Simulation summary

| crystal | space group | functional | remark | formation energy referenced to the I41/amd phases of TiO₂ and VO₂ [meV/atom] |
|---|---|---|---|---|
| O8 Ti1 V3 | C222, orthorhombic | CHGNet 0.3.0 (machine-learned potential) | doubtful: the cell and its end members may not have kept one structure | 2.738 |